First-principles data

| Crystal | Symmetry | System | Functional | Magnetization M [Bohr magnetons per atom] |
|---|---|---|---|---|
| FeBi2F8 | C2/m | (010) surface, 11.0 Å film | HLE16 | 0.36 |